Computed values

Crystal & System & Method & Remark & Electronic reaction energy [eV] & Reaction free energy with each gas at 1 bar (200 °C) [eV] & Reaction free energy with each gas at 1 bar (300 °C) [eV] & Reaction free energy with each gas at 1 bar (400 °C) [eV] \\
\hline
reaction MoO2Cl2(g) + 3/2 N2H4(g) → Mo(s) + 3/2 N2(g) + 2 HCl(g) + 2 H2O(g) & - & optB88-vdW//rev-vdW-DF2 & this method missed its lab check, putting depositions too far uphill & 0.34 & -1.95 & -2.35 & -2.76 \\
the reaction 1/3 Ru3(CO)12(g) + 4 N2O(g) → Ru(s) + 4 CO2(g) + 4 N2(g) & - & rev-vdW-DF2 & this method missed its lab check, putting depositions too far uphill & -10.68 & -13.14 & -13.62 & -14.10 \\
reaction Ir(acac)3(g) + 69/2 O3(g) → Ir(s) + 15 CO2(g) + 69/2 O2(g) + 21/2 H2O(g) & acac: acetylacetonate & rev-vdW-DF2 & this method missed its lab check, putting depositions too far uphill & -116.49 & -133.10 & -136.64 & -140.10 \\
the reaction Rh(CH2CHCH2)(CO)2(g) + 3/2 HCOOH(g) → Rh(s) + 3/2 CO2(g) + 3/2 C2H2(g) + 2 CO(g) + 5/2 H2(g) & - & r2SCAN+rVV10//rev-vdW-DF2 & this method missed its lab check, putting depositions too far uphill & 5.00 & 1.23 & 0.58 & -0.07 \\
the reaction 7 Al(C2H5)3(g) + TiF4(g) → Al3Ti(s) + 4 Al(C2H5)2F(g) + 13 C2H4(g) + 13/2 H2(g) & - & RPBE//rev-vdW-DF2 & this method missed its lab check, putting depositions too far uphill & 8.68 & -2.72 & -4.72 & -6.71 \\
the reaction MoF5(g) + 13/4 SiH3N(CH3)2(g) → MoSi2(s) + 5/4 SiF4(g) + 13/4 CH3NCH2(g) + 13/2 H2(g) & - & r2SCAN+rVV10//rev-vdW-DF2 & this method missed its lab check, putting depositions too far uphill & -2.59 & -6.86 & -7.60 & -8.34 \\
reaction Ni(Me-amd)2(g) + 2 SiH4(g) → NiSi2(s) + 2 CH3NC(CH3)NCH2(g) + 5 H2(g) & Me-amd: N,N'-dimethylacetamidinate & optB88-vdW//rev-vdW-DF2 & this method missed its lab check, putting depositions too far uphill & 0.73 & -2.03 & -2.51 & -3.01 \\